DFT results

formula & space group & case & theory & remark & result \\
\hline
K2NiF4-type calcium orthogermanate & I4/mmm & +1% [110] uniaxial strain & mBEEF & - & energy relative to the unstrained cell 0.616 meV/atom; uniaxial stress, positive in tension 2.568 GPa \\
hexagonal IrHfSi & P-62m & - & DFT-LDA & - & density of states within about 0.2 eV of the Fermi level 0.477 states/eV per atom \\
InNbO4 & P2/c & +1.5% uniaxial strain along [010] & r2SCAN meta-GGA & doubtful & electron effective mass 1.16 m_e \\
tetragonal HfCrF$_6$ & I4/mmm & FM ordering & r2SCAN meta-GGA & - & lattice constant a 5.660 Å; lattice constant c 8.517 Å; density 4.193 g/cm³; mean distance to the nearest neighbour 1.988 Å \\
tetragonal VGaCu$_2$S$_4$ & I-4 & - & revTPSS & doubtful: it includes the strain energy of another functional's geometry & formation energy -0.5 eV/atom \\
hexagonal Bi$_2$NiMn$_6$ & P-62m & - & HSE06 hybrid DFT & - & formation energy -0.1 eV/atom \\
tetragonal AuTa$_4$ & I4/m & - & DFT (PBEsol) & - & density of states within about 0.2 eV of the Fermi level 0.855 states/eV per atom; shear modulus (Hill average) 66.09 GPa; Young's modulus (Hill average) 179.4 GPa; elastic constant C11 295.6 GPa; elastic constant C12 139.5 GPa; elastic constant C13 187.5 GPa \\
triclinic Re$_2$Sc$_2$BC$_2$ & P1 & - & SevenNet-0 (machine-learned potential) & - & shear modulus (Hill average) 44.61 GPa; Young's modulus (Hill average) 122.5 GPa; Poisson's ratio (Hill average) 0.373; longitudinal speed of sound in a polycrystal 4.965 km/s; transverse speed of sound in a polycrystal 2.231 km/s; elastic Debye temperature 317.3 K \\